Calculated properties

crystal; space group; case; method; remark; result
tetragonal BiOBr; -; valence-band holes; r2SCAN+SOC; -; "Seebeck coefficient at 300 K and a carrier concentration of 1e+18 cm⁻³ 668 μV/K; Seebeck coefficient at 300 K and a carrier concentration of 1e+19 cm⁻³ 471 μV/K; Seebeck coefficient at 300 K and a carrier concentration of 1e+20 cm⁻³ 279 μV/K; Seebeck coefficient at 300 K and a carrier concentration of 1e+21 cm⁻³ 127 μV/K"
Rb6OBr4; R-3c; holes; HSE06+SOC; The holes are so heavy that they may hop rather than move in bands, which the calculation assumes; "Seebeck coefficient at 300 K and a carrier concentration of 1e+18 cm⁻³ 787 μV/K; Seebeck coefficient at 300 K and a carrier concentration of 1e+19 cm⁻³ 589 μV/K; Seebeck coefficient at 300 K and a carrier concentration of 1e+20 cm⁻³ 390 μV/K; Seebeck coefficient at 300 K and a carrier concentration of 1e+21 cm⁻³ 192 μV/K"
Cu2ZrTe3; C2/m; n-type conduction; HSE06+SOC; -; "Seebeck coefficient at 300 K and a carrier concentration of 1e+18 cm⁻³ -318 μV/K; Seebeck coefficient at 300 K and a carrier concentration of 1e+19 cm⁻³ -307 μV/K; Seebeck coefficient at 300 K and a carrier concentration of 1e+20 cm⁻³ -126 μV/K; Seebeck coefficient at 300 K and a carrier concentration of 1e+21 cm⁻³ -12 μV/K"
YBi2O4Br; P4/mmm; electrons; HSE06+SOC; -; "Seebeck coefficient at 300 K and a carrier concentration of 1e+18 cm⁻³ -342 μV/K; Seebeck coefficient at 300 K and a carrier concentration of 1e+19 cm⁻³ -159 μV/K; Seebeck coefficient at 300 K and a carrier concentration of 1e+20 cm⁻³ -44 μV/K"
Ag4Bi3InS8; R-3m; holes; r2SCAN+SOC; The undoped crystal's own electrons and holes change the coefficient by 10 μV/K or more up to 10²⁰ per cm³ at 300 K, up to 10²¹ at 600 K and up to 10²¹ at 900 K, and the second set's often at heavier doping and lower temperature too. Those values hang on the overlap, and on giving electrons and holes the same relaxation time. r2SCAN can close a real gap. HSE06 gives these bands a gap of 0.06 eV; "Seebeck coefficient at 300 K and a carrier concentration of 1e+18 cm⁻³ 42 μV/K; Seebeck coefficient at 300 K and a carrier concentration of 1e+19 cm⁻³ 44 μV/K; Seebeck coefficient at 300 K and a carrier concentration of 1e+20 cm⁻³ 56 μV/K; Seebeck coefficient at 300 K and a carrier concentration of 1e+21 cm⁻³ 70 μV/K"
CuBO2; I-42d; valence-band holes; r2SCAN+SOC; "The undoped crystal's own electrons and holes change the coefficient by 10 μV/K or more up to 10¹⁹ per cm³ at 900 K, and the second set's often at heavier doping and lower temperature too. Those values, of which some even have their sign reversed, hang on the gap, and on giving electrons and holes the same relaxation time. r2SCAN usually makes a gap too narrow. HSE06 gives these bands a gap of 2.85 eV; The holes are so heavy that they may hop rather than move in bands, which the calculation assumes"; "Seebeck coefficient at 300 K and a carrier concentration of 1e+18 cm⁻³ 831 μV/K; Seebeck coefficient at 300 K and a carrier concentration of 1e+19 cm⁻³ 633 μV/K; Seebeck coefficient at 300 K and a carrier concentration of 1e+20 cm⁻³ 436 μV/K; Seebeck coefficient at 300 K and a carrier concentration of 1e+21 cm⁻³ 244 μV/K"
YBiO3; Pnma; n-type conduction; HSE06+SOC; -; "Seebeck coefficient at 300 K and a carrier concentration of 1e+18 cm⁻³ -666 μV/K; Seebeck coefficient at 300 K and a carrier concentration of 1e+19 cm⁻³ -469 μV/K; Seebeck coefficient at 300 K and a carrier concentration of 1e+20 cm⁻³ -276 μV/K; Seebeck coefficient at 300 K and a carrier concentration of 1e+21 cm⁻³ -103 μV/K"
SrCaZnAsP; Cmc2_1; valence-band holes; HSE06+SOC; -; "Seebeck coefficient at 300 K and a carrier concentration of 1e+18 cm⁻³ 426 μV/K; Seebeck coefficient at 300 K and a carrier concentration of 1e+19 cm⁻³ 241 μV/K; Seebeck coefficient at 300 K and a carrier concentration of 1e+20 cm⁻³ 99 μV/K; Seebeck coefficient at 300 K and a carrier concentration of 1e+21 cm⁻³ 37 μV/K"
Ag3Sn2Si3P6; I-43m; n-type conduction; r2SCAN+SOC; The undoped crystal's own electrons and holes change the coefficient by 10 μV/K or more up to 10¹⁹ per cm³ at 600 K and up to 10²⁰ at 900 K, and the second set's often at heavier doping and lower temperature too. Those values hang on the gap, and on giving electrons and holes the same relaxation time. r2SCAN usually makes a gap too narrow. HSE06 gives these bands a gap of 0.49 eV; "Seebeck coefficient at 300 K and a carrier concentration of 1e+18 cm⁻³ -478 μV/K; Seebeck coefficient at 300 K and a carrier concentration of 1e+19 cm⁻³ -291 μV/K; Seebeck coefficient at 300 K and a carrier concentration of 1e+20 cm⁻³ -124 μV/K; Seebeck coefficient at 300 K and a carrier concentration of 1e+21 cm⁻³ -49 μV/K"
Na5MoO4N; Cmcm; n-type conduction; HSE06+SOC; -; "Seebeck coefficient at 300 K and a carrier concentration of 1e+18 cm⁻³ -640 μV/K; Seebeck coefficient at 300 K and a carrier concentration of 1e+19 cm⁻³ -443 μV/K; Seebeck coefficient at 300 K and a carrier concentration of 1e+20 cm⁻³ -250 μV/K; Seebeck coefficient at 300 K and a carrier concentration of 1e+21 cm⁻³ -89 μV/K"
Na2SrP4O12; P4/nbm; n-type conduction; HSE06+SOC; -; "Seebeck coefficient at 300 K and a carrier concentration of 1e+18 cm⁻³ -404 μV/K; Seebeck coefficient at 300 K and a carrier concentration of 1e+19 cm⁻³ -214 μV/K; Seebeck coefficient at 300 K and a carrier concentration of 1e+20 cm⁻³ -68 μV/K"
Li2C6H4O8S2·2H2O; P-1; n-type conduction; HSE06+SOC; The electrons are so heavy that they may hop rather than move in bands, which the calculation assumes; "Seebeck coefficient at 300 K and a carrier concentration of 1e+18 cm⁻³ -696 μV/K; Seebeck coefficient at 300 K and a carrier concentration of 1e+19 cm⁻³ -498 μV/K; Seebeck coefficient at 300 K and a carrier concentration of 1e+20 cm⁻³ -300 μV/K; Seebeck coefficient at 300 K and a carrier concentration of 1e+21 cm⁻³ -105 μV/K"
Nb2Rh2InSb; I-42d; holes; r2SCAN+SOC; The undoped crystal's own electrons and holes change the coefficient by 10 μV/K or more up to 10¹⁸ per cm³ at 600 K and up to 10¹⁹ at 900 K, and the second set's often at heavier doping and lower temperature too. Those values hang on the gap, and on giving electrons and holes the same relaxation time. HSE06 gives these bands a gap of 0.82 eV; "Seebeck coefficient at 300 K and a carrier concentration of 1e+18 cm⁻³ 398 μV/K; Seebeck coefficient at 300 K and a carrier concentration of 1e+19 cm⁻³ 218 μV/K; Seebeck coefficient at 300 K and a carrier concentration of 1e+20 cm⁻³ 98 μV/K; Seebeck coefficient at 300 K and a carrier concentration of 1e+21 cm⁻³ 34 μV/K"
Zn2SiO4-III; Pnma; valence-band holes; r2SCAN+SOC; -; "Seebeck coefficient at 300 K and a carrier concentration of 1e+18 cm⁻³ 613 μV/K; Seebeck coefficient at 300 K and a carrier concentration of 1e+19 cm⁻³ 416 μV/K; Seebeck coefficient at 300 K and a carrier concentration of 1e+20 cm⁻³ 232 μV/K; Seebeck coefficient at 300 K and a carrier concentration of 1e+21 cm⁻³ 114 μV/K"
BiRhSe; P2_13; n-type conduction; HSE06+SOC; -; "Seebeck coefficient at 300 K and a carrier concentration of 1e+18 cm⁻³ -616 μV/K; Seebeck coefficient at 300 K and a carrier concentration of 1e+19 cm⁻³ -419 μV/K; Seebeck coefficient at 300 K and a carrier concentration of 1e+20 cm⁻³ -228 μV/K; Seebeck coefficient at 300 K and a carrier concentration of 1e+21 cm⁻³ -72 μV/K"
SrCuScS3; Cmcm; valence-band holes; r2SCAN+SOC; The undoped crystal's own electrons and holes change the coefficient by 10 μV/K or more up to 10¹⁸ per cm³ at 900 K, and the second set's often at heavier doping and lower temperature too. Those values hang on the gap, and on giving electrons and holes the same relaxation time. r2SCAN usually makes a gap too narrow. HSE06 gives these bands a gap of 1.88 eV; "Seebeck coefficient at 300 K and a carrier concentration of 1e+18 cm⁻³ 493 μV/K; Seebeck coefficient at 300 K and a carrier concentration of 1e+19 cm⁻³ 299 μV/K; Seebeck coefficient at 300 K and a carrier concentration of 1e+20 cm⁻³ 139 μV/K; Seebeck coefficient at 300 K and a carrier concentration of 1e+21 cm⁻³ 59 μV/K"
BeAlB; F-43m; n-type conduction; HSE06+SOC; -; "Seebeck coefficient at 300 K and a carrier concentration of 1e+18 cm⁻³ -388 μV/K; Seebeck coefficient at 300 K and a carrier concentration of 1e+19 cm⁻³ -240 μV/K; Seebeck coefficient at 300 K and a carrier concentration of 1e+20 cm⁻³ -84 μV/K; Seebeck coefficient at 300 K and a carrier concentration of 1e+21 cm⁻³ -22 μV/K"
Ca2CrN3; P-1; electrons; r2SCAN+SOC; The undoped crystal's own electrons and holes change the coefficient by 10 μV/K or more up to 10¹⁹ per cm³ at 900 K, and the second set's often at heavier doping and lower temperature too. Those values hang on the gap, and on giving electrons and holes the same relaxation time. r2SCAN usually makes a gap too narrow. HSE06 gives these bands a gap of 2.04 eV; "Seebeck coefficient at 300 K and a carrier concentration of 1e+18 cm⁻³ -636 μV/K; Seebeck coefficient at 300 K and a carrier concentration of 1e+19 cm⁻³ -438 μV/K; Seebeck coefficient at 300 K and a carrier concentration of 1e+20 cm⁻³ -246 μV/K; Seebeck coefficient at 300 K and a carrier concentration of 1e+21 cm⁻³ -84 μV/K"
Bi4Nb2O11; P-1; holes; r2SCAN+SOC; The holes are so heavy that they may hop rather than move in bands, which the calculation assumes; "Seebeck coefficient at 300 K and a carrier concentration of 1e+18 cm⁻³ 713 μV/K; Seebeck coefficient at 300 K and a carrier concentration of 1e+19 cm⁻³ 515 μV/K; Seebeck coefficient at 300 K and a carrier concentration of 1e+20 cm⁻³ 316 μV/K; Seebeck coefficient at 300 K and a carrier concentration of 1e+21 cm⁻³ 118 μV/K"
Ho2O2S; P-3m1; holes; r2SCAN+SOC; -; "Seebeck coefficient at 300 K and a carrier concentration of 1e+18 cm⁻³ 562 μV/K; Seebeck coefficient at 300 K and a carrier concentration of 1e+19 cm⁻³ 367 μV/K; Seebeck coefficient at 300 K and a carrier concentration of 1e+20 cm⁻³ 190 μV/K; Seebeck coefficient at 300 K and a carrier concentration of 1e+21 cm⁻³ 66 μV/K"
Zn2GeSiN4; P2_1; valence-band holes; HSE06+SOC; -; "Seebeck coefficient at 300 K and a carrier concentration of 1e+18 cm⁻³ 674 μV/K; Seebeck coefficient at 300 K and a carrier concentration of 1e+19 cm⁻³ 478 μV/K; Seebeck coefficient at 300 K and a carrier concentration of 1e+20 cm⁻³ 294 μV/K; Seebeck coefficient at 300 K and a carrier concentration of 1e+21 cm⁻³ 148 μV/K"
Ba3Sc2O6; I4/mmm; valence-band holes; HSE06+SOC; -; "Seebeck coefficient at 300 K and a carrier concentration of 1e+18 cm⁻³ 579 μV/K; Seebeck coefficient at 300 K and a carrier concentration of 1e+19 cm⁻³ 381 μV/K; Seebeck coefficient at 300 K and a carrier concentration of 1e+20 cm⁻³ 191 μV/K; Seebeck coefficient at 300 K and a carrier concentration of 1e+21 cm⁻³ 77 μV/K"
C12H12Br2CdN2O2; P-1; electrons; r2SCAN+SOC; -; "Seebeck coefficient at 300 K and a carrier concentration of 1e+18 cm⁻³ -613 μV/K; Seebeck coefficient at 300 K and a carrier concentration of 1e+19 cm⁻³ -416 μV/K; Seebeck coefficient at 300 K and a carrier concentration of 1e+20 cm⁻³ -225 μV/K; Seebeck coefficient at 300 K and a carrier concentration of 1e+21 cm⁻³ -57 μV/K"
SrHCl; P4/nmm; electrons; HSE06+SOC; -; "Seebeck coefficient at 300 K and a carrier concentration of 1e+18 cm⁻³ -416 μV/K; Seebeck coefficient at 300 K and a carrier concentration of 1e+19 cm⁻³ -224 μV/K; Seebeck coefficient at 300 K and a carrier concentration of 1e+20 cm⁻³ -74 μV/K"
CsAlH4; Pnma; n-type conduction; r2SCAN+SOC; -; "Seebeck coefficient at 300 K and a carrier concentration of 1e+18 cm⁻³ -645 μV/K; Seebeck coefficient at 300 K and a carrier concentration of 1e+19 cm⁻³ -448 μV/K; Seebeck coefficient at 300 K and a carrier concentration of 1e+20 cm⁻³ -260 μV/K; Seebeck coefficient at 300 K and a carrier concentration of 1e+21 cm⁻³ -91 μV/K"
Hf(CN2)2; Pbcn; n-type conduction; HSE06+SOC; -; "Seebeck coefficient at 300 K and a carrier concentration of 1e+18 cm⁻³ -509 μV/K; Seebeck coefficient at 300 K and a carrier concentration of 1e+19 cm⁻³ -314 μV/K; Seebeck coefficient at 300 K and a carrier concentration of 1e+20 cm⁻³ -143 μV/K; Seebeck coefficient at 300 K and a carrier concentration of 1e+21 cm⁻³ -77 μV/K"
Na3AgO2; Ibam; valence-band holes; HSE06+SOC; -; "Seebeck coefficient at 300 K and a carrier concentration of 1e+18 cm⁻³ 505 μV/K; Seebeck coefficient at 300 K and a carrier concentration of 1e+19 cm⁻³ 310 μV/K; Seebeck coefficient at 300 K and a carrier concentration of 1e+20 cm⁻³ 138 μV/K; Seebeck coefficient at 300 K and a carrier concentration of 1e+21 cm⁻³ 52 μV/K"
CaHgO2; R-3m; valence-band holes; r2SCAN+SOC; -; "Seebeck coefficient at 300 K and a carrier concentration of 1e+18 cm⁻³ 555 μV/K; Seebeck coefficient at 300 K and a carrier concentration of 1e+19 cm⁻³ 360 μV/K; Seebeck coefficient at 300 K and a carrier concentration of 1e+20 cm⁻³ 184 μV/K; Seebeck coefficient at 300 K and a carrier concentration of 1e+21 cm⁻³ 82 μV/K"
SrSc2S4; Pnma; valence-band holes; r2SCAN+SOC; -; "Seebeck coefficient at 300 K and a carrier concentration of 1e+18 cm⁻³ 498 μV/K; Seebeck coefficient at 300 K and a carrier concentration of 1e+19 cm⁻³ 302 μV/K; Seebeck coefficient at 300 K and a carrier concentration of 1e+20 cm⁻³ 125 μV/K; Seebeck coefficient at 300 K and a carrier concentration of 1e+21 cm⁻³ 47 μV/K"
SnO(SO4); C2/c; electrons; HSE06+SOC; -; "Seebeck coefficient at 300 K and a carrier concentration of 1e+18 cm⁻³ -430 μV/K; Seebeck coefficient at 300 K and a carrier concentration of 1e+19 cm⁻³ -237 μV/K; Seebeck coefficient at 300 K and a carrier concentration of 1e+20 cm⁻³ -82 μV/K"
Y3AlO6; Cmc2_1; valence-band holes; r2SCAN+SOC; -; "Seebeck coefficient at 300 K and a carrier concentration of 1e+18 cm⁻³ 654 μV/K; Seebeck coefficient at 300 K and a carrier concentration of 1e+19 cm⁻³ 456 μV/K; Seebeck coefficient at 300 K and a carrier concentration of 1e+20 cm⁻³ 261 μV/K; Seebeck coefficient at 300 K and a carrier concentration of 1e+21 cm⁻³ 80 μV/K"
CsK2Ho(PO4)2; P-3m1; n-type conduction; r2SCAN+SOC; -; "Seebeck coefficient at 300 K and a carrier concentration of 1e+18 cm⁻³ -397 μV/K; Seebeck coefficient at 300 K and a carrier concentration of 1e+19 cm⁻³ -208 μV/K; Seebeck coefficient at 300 K and a carrier concentration of 1e+20 cm⁻³ -68 μV/K; Seebeck coefficient at 300 K and a carrier concentration of 1e+21 cm⁻³ -25 μV/K"